Calculated properties

Crystal & Symmetry & Method & Result \\
\hline
Al$_{4}$Cu$_{3}$NiY$_{2}$ & P-4m2 & DFT-r2SCAN & absorptive part of the interband relative permittivity at 3 eV 8.7; absorptive part of the interband relative permittivity at 5 eV 7.9 \\
Zn$_{5}$Ir$_{6}$Nb & Cmmm & DFT-r2SCAN & absorptive part of the interband relative permittivity at 0.5 eV 43; absorptive part of the interband relative permittivity at 0.75 eV 28; absorptive part of the interband relative permittivity at 1 eV 18; absorptive part of the interband relative permittivity at 1.25 eV 15; absorptive part of the interband relative permittivity at 1.5 eV 18; absorptive part of the interband relative permittivity at 2 eV 19 \\
Al$_{3}$CuScY$_{2}$Ge$_{2}$ & Amm2 & DFT-r2SCAN & absorptive part of the interband relative permittivity at 0.5 eV 27; absorptive part of the interband relative permittivity at 0.75 eV 18; absorptive part of the interband relative permittivity at 1 eV 17; absorptive part of the interband relative permittivity at 1.25 eV 28; absorptive part of the interband relative permittivity at 1.5 eV 34; absorptive part of the interband relative permittivity at 2 eV 24 \\
Ga$_{2}$Rh$_{3}$Mg$_{3}$ & Immm & DFT-r2SCAN & absorptive part of the interband relative permittivity at 3 eV 11; absorptive part of the interband relative permittivity at 5 eV 8.5 \\
Ba2MnScO6 & Fm-3m & r²SCAN+U & absorptive part of the interband relative permittivity at 3 eV 1.6; absorptive part of the interband relative permittivity at 5 eV 2.5 \\
ZnPt$_{4}$Sr$_{2}$As$_{3}$ & P-4m2 & DFT-r2SCAN & absorptive part of the interband relative permittivity at 3 eV 7.9; absorptive part of the interband relative permittivity at 5 eV 5.4 \\
Bi$_{2}$Pt$_{2}$Te & P2$_{1}$/m & r²SCAN+rVV10 & absorptive part of the interband relative permittivity at 3 eV 15; absorptive part of the interband relative permittivity at 5 eV 7.0 \\
Ni$_{2}$BaGe$_{2}$ & C2/m & DFT-r2SCAN & absorptive part of the interband relative permittivity at 3 eV 8.1; absorptive part of the interband relative permittivity at 5 eV 6.7 \\
SnCrO$_{4}$ & I-4m2 & r²SCAN+U & absorptive part of the interband relative permittivity at 3 eV 1.2; absorptive part of the interband relative permittivity at 5 eV 5.1 \\
PtRhNiW & I-4m2 & DFT-r2SCAN & absorptive part of the interband relative permittivity at 3 eV 41; absorptive part of the interband relative permittivity at 5 eV 8.7 \\
thallium(I) selenide (Tl$_{2}$Se) & P-3m1 & r²SCAN+rVV10 & absorptive part of the interband relative permittivity at 3 eV 31; absorptive part of the interband relative permittivity at 5 eV 4.4 \\
In$_{2}$Rh$_{4}$La$_{3}$ & C2/m & DFT-r2SCAN & absorptive part of the interband relative permittivity at 3 eV 14; absorptive part of the interband relative permittivity at 5 eV 6.4 \\
Al$_{2}$ZnY & Cmcm & DFT-r2SCAN & absorptive part of the interband relative permittivity at 0.5 eV 48; absorptive part of the interband relative permittivity at 0.75 eV 48; absorptive part of the interband relative permittivity at 1 eV 35; absorptive part of the interband relative permittivity at 1.25 eV 30; absorptive part of the interband relative permittivity at 1.5 eV 25; absorptive part of the interband relative permittivity at 2 eV 22 \\
Zr5AuZn4 & P4/mmm & DFT-r2SCAN & absorptive part of the interband relative permittivity at 3 eV 13; absorptive part of the interband relative permittivity at 5 eV 7.3 \\
SnAlAu$_{3}$ & C2/m & DFT-r2SCAN & absorptive part of the interband relative permittivity at 0.5 eV 110; absorptive part of the interband relative permittivity at 0.75 eV 74; absorptive part of the interband relative permittivity at 1 eV 51; absorptive part of the interband relative permittivity at 1.25 eV 37; absorptive part of the interband relative permittivity at 1.5 eV 29; absorptive part of the interband relative permittivity at 2 eV 16 \\
Bi$_{4}$La$_{5}$Sb & I4/m & r²SCAN+rVV10 & absorptive part of the interband relative permittivity at 0.5 eV 5.1; absorptive part of the interband relative permittivity at 0.75 eV 12; absorptive part of the interband relative permittivity at 1 eV 12; absorptive part of the interband relative permittivity at 1.25 eV 13; absorptive part of the interband relative permittivity at 1.5 eV 12; absorptive part of the interband relative permittivity at 2 eV 9.6 \\
LaPd4CuSb2 & R-3m & DFT-r2SCAN & absorptive part of the interband relative permittivity at 0.5 eV 63; absorptive part of the interband relative permittivity at 0.75 eV 52; absorptive part of the interband relative permittivity at 1 eV 31; absorptive part of the interband relative permittivity at 1.25 eV 18; absorptive part of the interband relative permittivity at 1.5 eV 16; absorptive part of the interband relative permittivity at 2 eV 12 \\
RuMg$_{3}$ & Pmmn & DFT-r2SCAN & absorptive part of the interband relative permittivity at 0.5 eV 71; absorptive part of the interband relative permittivity at 0.75 eV 39; absorptive part of the interband relative permittivity at 1 eV 37; absorptive part of the interband relative permittivity at 1.25 eV 30; absorptive part of the interband relative permittivity at 1.5 eV 26; absorptive part of the interband relative permittivity at 2 eV 21 \\
Ga$_{2}$InMg & Pmmn & DFT-r2SCAN & absorptive part of the interband relative permittivity at 0.5 eV 177; absorptive part of the interband relative permittivity at 0.75 eV 104; absorptive part of the interband relative permittivity at 1 eV 70; absorptive part of the interband relative permittivity at 1.25 eV 50; absorptive part of the interband relative permittivity at 1.5 eV 33; absorptive part of the interband relative permittivity at 2 eV 24 \\
Tl$_{2}$Cs$_{3}$I$_{2}$Br$_{5}$ & I4/mmm & r²SCAN+rVV10 & absorptive part of the interband relative permittivity at 3 eV 1.5; absorptive part of the interband relative permittivity at 5 eV 1.0 \\
Y3MgRh2 & Ibam & DFT-r2SCAN & absorptive part of the interband relative permittivity at 3 eV 11; absorptive part of the interband relative permittivity at 5 eV 5.8 \\
HgSb2 & Cmcm & r²SCAN+rVV10 & absorptive part of the interband relative permittivity at 0.5 eV 49; absorptive part of the interband relative permittivity at 0.75 eV 26; absorptive part of the interband relative permittivity at 1 eV 28; absorptive part of the interband relative permittivity at 1.25 eV 35; absorptive part of the interband relative permittivity at 1.5 eV 36; absorptive part of the interband relative permittivity at 2 eV 35 \\
AuLa$_{4}$AsS$_{2}$ & P2/m & r²SCAN+rVV10 & absorptive part of the interband relative permittivity at 0.5 eV 37; absorptive part of the interband relative permittivity at 0.75 eV 33; absorptive part of the interband relative permittivity at 1 eV 20; absorptive part of the interband relative permittivity at 1.25 eV 15; absorptive part of the interband relative permittivity at 1.5 eV 11; absorptive part of the interband relative permittivity at 2 eV 3.6 \\
Y6Ge2Te3Se & C2/m & r²SCAN+rVV10 & absorptive part of the interband relative permittivity at 3 eV 7.1; absorptive part of the interband relative permittivity at 5 eV 9.4 \\